## intermetallic ScAu4 (I4/m)
HISS+SOC results
density of states within about 0.4 eV of the Fermi level: 0.213 states/eV per atom

## Ba1 H1 Li1 O1 (P4/nmm), neutral V_Ba defect, 32 atoms/cell
N12 results
remark: doubtful: the moment doesn't fit the electron count, so bands are partly filled on this k-mesh
net spin moment of the cell: 1.778 μB
largest spin moment on one atom: 0.201 μB

## intermetallic NbAu4 (100) (I4/m), slab thickness = 9.6 Å
HSE06 hybrid DFT results
density of states within about 0.2 eV of the Fermi level: 0.452 states/eV per atom

## intermetallic RuIr3Co2 (P-1)
PBEsol+SOC results
remark: not the ground state
magnetic moment: 0.4 μB/atom

## Cs3AuGe4 (Pmmn), (100) surface, 7.1 Å film
r2SCAN meta-GGA results
theoretical band gap: 1.1 eV

## C1 Hf4 N5 Zr2 (C2/m)
r2SCAN meta-GGA results
shortest distance between two atoms: 2.251 Å

## intermetallic Sc2CuGa2 (100) (P4/mbm), slab thickness = 12.9 Å
PET-OMat-S (machine-learned potential) results
surface energy: 1.4 J/m2

## CoPS (Pmn21), (010) surface, 4.4 Å film
r2SCAN meta-GGA results
work function: 5.3 eV

## As3 Ga8 P3 Sb2 (Amm2), Sn_Ga defect (next to 4 As), 1/16 substitution
r2SCAN+rVV10 results
remark: doubtful: it includes the strain energy of another functional's geometry
substitution energy: 1.5 eV

## KLa2TaO6 (R3), Sr substituting for K, 1 in 4
DFT (PBEsol) results
theoretical gap between filled and empty levels: 0.000 eV

## Y5Ga2Sn (Fmmm), neutral Ga vacancy, 32-atom cell
HISS results
density of states within about 0.4 eV of the Fermi level: 0.664 states/eV per atom

## Ba3FeBi2O9 (barium iron bismuth oxide) (P-3m1), neutral V_O defect (next to 2 Bi), 30 atoms/cell
MS0 results
density of states within about 0.4 eV of the Fermi level: 0.108 states/eV per atom
spin polarisation near the Fermi level: 25.84 %
net spin moment of the cell: 7.809 μB
largest spin moment on one atom: 3.515 μB